Calculated properties

Co2NiSc3Sn3 (No. 189) / r2SCAN / Ni–Sn nearest-neighbor distance 2.62 Å / Co–Sn nearest-neighbor distance 2.68 Å / Sc–Co nearest-neighbor distance 2.82 Å
Nd2O7Ti2 (No. 4) / r2SCAN / Ti–O nearest-neighbor distance 1.76 Å / Nd–O nearest-neighbor distance 2.32 Å
Mn7Ti5 (No. 164) / r2SCAN / NN Mn–Mn separation 2.39 Å / Ti–Mn nearest-neighbor distance 2.50 Å
BaIn3Bi2 (C2/m) / r2SCAN+rVV10 / In–Bi nearest-neighbor distance 3.01 Å / NN In–In separation 3.12 Å / Ba–In nearest-neighbor distance 3.67 Å
NaAcTi2O6 (Imm2) / r2SCAN / Ti–O nearest-neighbor distance 1.90 Å / Na–O nearest-neighbor distance 2.50 Å / Ac–O nearest-neighbor distance 2.65 Å
Y2Mg5 (Ibam) / r2SCAN / NN Mg–Mg separation 2.97 Å / Y–Mg nearest-neighbor distance 3.28 Å
Ni7P4 (P-6m2) / r2SCAN / Ni–P nearest-neighbor distance 2.15 Å
AsCeORh (No. 129) / r2SCAN / Ce–O nearest-neighbor distance 2.35 Å / Rh–As nearest-neighbor distance 2.44 Å
Sc2PtP (Amm2) / r2SCAN / Pt–P nearest-neighbor distance 2.61 Å / Sc–Pt nearest-neighbor distance 2.71 Å / Sc–P nearest-neighbor distance 2.72 Å
BCLa2Si (No. 11) / r2SCAN / B–C nearest-neighbor distance 1.52 Å / Si–B nearest-neighbor distance 2.23 Å / La–C nearest-neighbor distance 2.55 Å
YPd2GaSi (P4/nmm) / r2SCAN / Pd–Si nearest-neighbor distance 2.34 Å / Pd–Ga nearest-neighbor distance 2.54 Å / Y–Pd nearest-neighbor distance 3.13 Å
AlPd6Ti5 (No. 71) / r2SCAN / Pd–Al nearest-neighbor distance 2.61 Å / Ti–Pd nearest-neighbor distance 2.67 Å / NN Ti–Ti separation 2.78 Å
RhCu4Zn5 (P4/mmm) / r2SCAN / Cu–Zn nearest-neighbor distance 2.52 Å / Rh–Zn nearest-neighbor distance 2.57 Å
As4Co6Hf (No. 187) / r2SCAN / Co–As nearest-neighbor distance 2.26 Å / Hf–As nearest-neighbor distance 2.83 Å
Ba2Cu2Te4O11Br2 (P-1) / r2SCAN+U / Te–O nearest-neighbor distance 1.87 Å / Cu–O nearest-neighbor distance 1.95 Å / Ba–O nearest-neighbor distance 2.86 Å / Cu–Br nearest-neighbor distance 3.15 Å
BiAlS (C2/m) / r2SCAN+rVV10 / Al–S nearest-neighbor distance 2.29 Å / Bi–Al nearest-neighbor distance 2.71 Å
RbMgInBi2 (I-4m2) / r2SCAN+rVV10 / In–Bi nearest-neighbor distance 2.99 Å / Mg–Bi nearest-neighbor distance 2.99 Å / Rb–Bi nearest-neighbor distance 3.89 Å
BaCuSi4O10 (P4/ncc) / r2SCAN+U / Si–O nearest-neighbor distance 1.59 Å / Cu–O nearest-neighbor distance 1.93 Å / Ba–O nearest-neighbor distance 2.73 Å
B4Co4Lu (No. 137) / r2SCAN / NN B–B separation 1.75 Å / Co–B nearest-neighbor distance 2.03 Å / Lu–Co nearest-neighbor distance 2.79 Å
LaCu5Au7 (Imm2) / r2SCAN / NN Cu–Cu separation 2.58 Å / Cu–Au nearest-neighbor distance 2.60 Å / La–Au nearest-neighbor distance 3.06 Å
MnCrS4 (P2/m) / r2SCAN+rVV10 / Mn–S nearest-neighbor distance 2.34 Å / Cr–S nearest-neighbor distance 2.36 Å
TlBi(SeO4)2 (R-3) / r2SCAN / Se–O nearest-neighbor distance 1.62 Å / Bi–O nearest-neighbor distance 2.36 Å / Tl–O nearest-neighbor distance 3.10 Å
BaCu3Pd4O12 (Im-3) / r2SCAN / Cu–O nearest-neighbor distance 1.87 Å / Pd–O nearest-neighbor distance 2.05 Å / Ba–O nearest-neighbor distance 2.76 Å
Br8KLi2Pa (No. 12) / r2SCAN+rVV10 / Li–Br nearest-neighbor distance 2.42 Å / Pa–Br nearest-neighbor distance 2.66 Å / K–Br nearest-neighbor distance 3.14 Å
BiLa2Pd4Sb3 (No. 115) / r2SCAN / Pd–Sb nearest-neighbor distance 2.59 Å / Pd–Bi nearest-neighbor distance 2.74 Å / La–Pd nearest-neighbor distance 3.42 Å
IrPd5Te12 (No. 12) / r2SCAN+rVV10 / Ir–Te nearest-neighbor distance 2.65 Å / Pd–Te nearest-neighbor distance 2.69 Å
C24H20BRb (No. 121) / r2SCAN+rVV10 / C–H nearest-neighbor distance 1.08 Å / NN C–C separation 1.39 Å / B–C nearest-neighbor distance 1.64 Å / Rb–C nearest-neighbor distance 3.24 Å
AuHf10Sn7 (No. 162) / r2SCAN / Hf–Au nearest-neighbor distance 2.83 Å / Hf–Sn nearest-neighbor distance 2.84 Å / NN Hf–Hf separation 2.93 Å
Ge2La2Sc (No. 71) / r2SCAN / Sc–Ge nearest-neighbor distance 2.79 Å / La–Ge nearest-neighbor distance 3.24 Å
C12H24Cl2N4NiO18Sr2 (No. 2) / r2SCAN+U+rVV10 / Sr–O nearest-neighbor distance 2.58 Å
C2Nb2Ta (No. 166) / r2SCAN / Nb–C nearest-neighbor distance 2.18 Å / Ta–C nearest-neighbor distance 2.24 Å
Cs2P2Pt (No. 63) / r2SCAN+rVV10 / NN P–P separation 2.18 Å / Pt–P nearest-neighbor distance 2.40 Å / Cs–Pt nearest-neighbor distance 3.50 Å / Cs–P nearest-neighbor distance 3.54 Å